Simulation summary

Crystal & Space group & Theory & Result \\
\hline
Ru3Ti2As2 & R3m, #160 & DFT (r2SCAN) & max. longitudinal piezo coefficient e 0.53 C/m²; maximum d_33 over all directions 2.9 pC/N; maximum piezoelectric strain constant in shear 6.2 pC/N; hydrostatic piezoelectric strain coefficient (magnitude) 0.6 pC/N; largest longitudinal piezoelectric voltage constant 6.2 mV m/N; max. thickness-mode k² 0.2 % \\
CuAgLa2O2Te2 & P-4m2, #115 & DFT (r2SCAN) & max. longitudinal piezo coefficient e 0.62 C/m²; hydrostatic piezoelectric strain coefficient (magnitude) 0.0 pC/N; max. thickness-mode k² 2.0 % \\
TaAlO4 & Pnc2, #30 & DFT (r2SCAN) & max. longitudinal piezo coefficient e 1.19 C/m²; maximum d_33 over all directions 6.9 pC/N; maximum piezoelectric strain constant in shear 16.3 pC/N; hydrostatic piezoelectric strain coefficient (magnitude) 2.1 pC/N; largest longitudinal piezoelectric voltage constant 34.5 mV m/N; max. thickness-mode k² 2.4 % \\
HfLaSbO6 & P312, #149 & DFT (r2SCAN) & max. longitudinal piezo coefficient e 0.14 C/m²; maximum d_33 over all directions 1.5 pC/N; maximum piezoelectric strain constant in shear 3.7 pC/N; hydrostatic piezoelectric strain coefficient (magnitude) 0.0 pC/N; largest longitudinal piezoelectric voltage constant 9.8 mV m/N; max. thickness-mode k² 0.1 % \\
TiO7I2 & Cmc21, #36 & r²SCAN+rVV10 and r²SCAN & max. longitudinal piezo coefficient e 2.16 C/m²; maximum d_33 over all directions 13.9 pC/N; maximum piezoelectric strain constant in shear 10.1 pC/N; hydrostatic piezoelectric strain coefficient (magnitude) 15.9 pC/N; largest longitudinal piezoelectric voltage constant 60.3 mV m/N; max. thickness-mode k² 13.1 % \\
BiKP2S6 & P21, #4 & DFT (r2SCAN) & max. longitudinal piezo coefficient e 1.08 C/m²; maximum d_33 over all directions 77.4 pC/N; maximum piezoelectric strain constant in shear 86.3 pC/N; hydrostatic piezoelectric strain coefficient (magnitude) 53.6 pC/N; largest longitudinal piezoelectric voltage constant 354 mV m/N; max. thickness-mode k² 31.9 % \\
ZnCu2GeSe4 & I-4, #82 & DFT (r2SCAN) & max. longitudinal piezo coefficient e 0.05 C/m²; maximum d_33 over all directions 0.6 pC/N; maximum piezoelectric strain constant in shear 1.4 pC/N; hydrostatic piezoelectric strain coefficient (magnitude) 0.0 pC/N; largest longitudinal piezoelectric voltage constant 5.2 mV m/N; max. thickness-mode k² 0.0 % \\
Mg3B7O13F & R3c & DFT (r2SCAN) & max. longitudinal piezo coefficient e 0.52 C/m²; maximum d_33 over all directions 2.4 pC/N; maximum piezoelectric strain constant in shear 2.8 pC/N; hydrostatic piezoelectric strain coefficient (magnitude) 1.9 pC/N; largest longitudinal piezoelectric voltage constant 48.4 mV m/N; max. thickness-mode k² 2.4 % \\
NaZnSiO4H & P212121, #19 & DFT (r2SCAN) & max. longitudinal piezo coefficient e 0.13 C/m²; maximum d_33 over all directions 1.9 pC/N; maximum piezoelectric strain constant in shear 6.3 pC/N; hydrostatic piezoelectric strain coefficient (magnitude) 0.0 pC/N; largest longitudinal piezoelectric voltage constant 31.4 mV m/N; max. thickness-mode k² 0.2 % \\
InCdAsS & R3m, #160 & r²SCAN+rVV10 and r²SCAN & max. longitudinal piezo coefficient e 0.24 C/m²; maximum d_33 over all directions 3.1 pC/N; maximum piezoelectric strain constant in shear 4.3 pC/N; hydrostatic piezoelectric strain coefficient (magnitude) 1.2 pC/N; largest longitudinal piezoelectric voltage constant 30.3 mV m/N; max. thickness-mode k² 0.6 % \\
CrHfNbO6 & P42nm & r²SCAN+U and HSE06 & max. longitudinal piezo coefficient e 0.40 C/m²; maximum d_33 over all directions 1.2 pC/N; maximum piezoelectric strain constant in shear 2.3 pC/N; hydrostatic piezoelectric strain coefficient (magnitude) 1.6 pC/N; largest longitudinal piezoelectric voltage constant 4.8 mV m/N; max. thickness-mode k² 0.2 % \\
Al3FeSr2O8 & P21, #4 & r²SCAN+U and HSE06 & max. longitudinal piezo coefficient e 1.01 C/m²; maximum d_33 over all directions 10.4 pC/N; maximum piezoelectric strain constant in shear 11.4 pC/N; hydrostatic piezoelectric strain coefficient (magnitude) 7.0 pC/N; largest longitudinal piezoelectric voltage constant 116 mV m/N; max. thickness-mode k² 9.5 % \\
ordered Mg0.75Cd0.25S & P-43m, #215 & DFT (r2SCAN) & max. longitudinal piezo coefficient e 0.35 C/m²; maximum d_33 over all directions 5.8 pC/N; maximum piezoelectric strain constant in shear 10.0 pC/N; hydrostatic piezoelectric strain coefficient (magnitude) 0.0 pC/N; largest longitudinal piezoelectric voltage constant 90.6 mV m/N; max. thickness-mode k² 1.9 % \\
MgInGaSe4 & I-4 & r²SCAN+rVV10 and r²SCAN & max. longitudinal piezo coefficient e 0.24 C/m²; maximum d_33 over all directions 4.8 pC/N; maximum piezoelectric strain constant in shear 10.5 pC/N; hydrostatic piezoelectric strain coefficient (magnitude) 0.0 pC/N; largest longitudinal piezoelectric voltage constant 60.3 mV m/N; max. thickness-mode k² 1.1 % \\
In2S3 & P61, #169 & r²SCAN+rVV10 and r²SCAN & max. longitudinal piezo coefficient e 0.37 C/m²; maximum d_33 over all directions 10.3 pC/N; maximum piezoelectric strain constant in shear 10.1 pC/N; hydrostatic piezoelectric strain coefficient (magnitude) 6.2 pC/N; largest longitudinal piezoelectric voltage constant 80.8 mV m/N; max. thickness-mode k² 2.5 % \\
Ti2VO7P & P1, #1 & r²SCAN+U and HSE06 & max. longitudinal piezo coefficient e 1.40 C/m²; maximum d_33 over all directions 8.6 pC/N; maximum piezoelectric strain constant in shear 12.3 pC/N; hydrostatic piezoelectric strain coefficient (magnitude) 3.7 pC/N; largest longitudinal piezoelectric voltage constant 74.9 mV m/N; max. thickness-mode k² 7.3 % \\
Hf2Pt2GaSb & I-42d & DFT (r2SCAN) & max. longitudinal piezo coefficient e 0.26 C/m²; maximum d_33 over all directions 1.6 pC/N; maximum piezoelectric strain constant in shear 3.0 pC/N; hydrostatic piezoelectric strain coefficient (magnitude) 0.0 pC/N; largest longitudinal piezoelectric voltage constant 9.5 mV m/N; max. thickness-mode k² 0.2 % \\
defect chalcopyrite In2HgTe4 & - & r²SCAN+rVV10 and r²SCAN & max. longitudinal piezo coefficient e 0.24 C/m²; maximum d_33 over all directions 5.8 pC/N; maximum piezoelectric strain constant in shear 11.0 pC/N; hydrostatic piezoelectric strain coefficient (magnitude) 0.0 pC/N; largest longitudinal piezoelectric voltage constant 46.5 mV m/N; max. thickness-mode k² 0.8 % \\
Ga3Rb & I-4m2, #119 & DFT (r2SCAN) & max. longitudinal piezo coefficient e 0.10 C/m²; maximum d_33 over all directions 1.8 pC/N; maximum piezoelectric strain constant in shear 4.8 pC/N; hydrostatic piezoelectric strain coefficient (magnitude) 0.0 pC/N; largest longitudinal piezoelectric voltage constant 7.1 mV m/N; max. thickness-mode k² 0.1 % \\
AuAsOS & P21, #4 & DFT (r2SCAN) & max. longitudinal piezo coefficient e 0.03 C/m²; maximum d_33 over all directions 3.7 pC/N; max. thickness-mode k² 0.1 %; largest effective transverse piezoelectric coefficient of a clamped film 0.11 C/m²; energy-harvesting figure of merit FOM_max 0.16 GPa \\
Bi(TeO3)F & Pca21 & DFT (r2SCAN) & max. longitudinal piezo coefficient e 0.70 C/m²; maximum d_33 over all directions 12.1 pC/N; maximum piezoelectric strain constant in shear 21.0 pC/N; largest longitudinal piezoelectric voltage constant 49.6 mV m/N; highest thickness-shear piezoelectric coupling K² 5.4 %; largest effective transverse piezoelectric coefficient of a clamped film 1.73 C/m² \\
CdCu2SiS4 & I-42m, #121 & DFT (r2SCAN) & max. longitudinal piezo coefficient e 0.32 C/m²; maximum d_33 over all directions 3.8 pC/N; maximum piezoelectric strain constant in shear 7.7 pC/N; hydrostatic piezoelectric strain coefficient (magnitude) 0.0 pC/N; largest longitudinal piezoelectric voltage constant 43.8 mV m/N; max. thickness-mode k² 0.9 % \\
GaZn2AgS4 & I-42m, #121 & DFT (r2SCAN) & max. longitudinal piezo coefficient e 0.16 C/m²; maximum d_33 over all directions 2.1 pC/N; maximum piezoelectric strain constant in shear 4.3 pC/N; hydrostatic piezoelectric strain coefficient (magnitude) 0.0 pC/N; largest longitudinal piezoelectric voltage constant 26.6 mV m/N; max. thickness-mode k² 0.3 % \\
GaInZnTe4 & I-4, #82 & r²SCAN+rVV10 and r²SCAN & max. longitudinal piezo coefficient e 0.12 C/m²; maximum d_33 over all directions 2.3 pC/N; maximum piezoelectric strain constant in shear 4.6 pC/N; hydrostatic piezoelectric strain coefficient (magnitude) 0.0 pC/N; largest longitudinal piezoelectric voltage constant 22.0 mV m/N; max. thickness-mode k² 0.2 % \\